crystal  case  theory  remark  ZPE correction to E_ads (before reaction) [eV]  ZPE(separated products) − ZPE(separated reactants) [eV]
OH-terminated amorphous SiO2 (4.1 OH nm⁻²)  etch step (*O)SiF3 + CHF3(g) → *OCHF2 + SiF4(g) (CHF3 breaking the last Si-O back bond; once the site has reacted with 2 HF), at the Si that starts bonded to F at 1.56, F at 1.57, F at 1.57 and O at 1.60 Å, whose 1.60 Å bond breaks, 1.45 nm² cell  r2SCAN+rVV10  one patch of a glass that a learned potential made; one site of one small amorphous model; the surface is metastable, as it has a lower form  0.03  0.00